First-principles data

Mn2SbTe (20-23) (P-6m2) / r²SCAN / surface energy per unit area 0.53 J m⁻²
AgMgF5 (100) (C2/c) / r²SCAN / surface energy per unit area 0.34 J m⁻²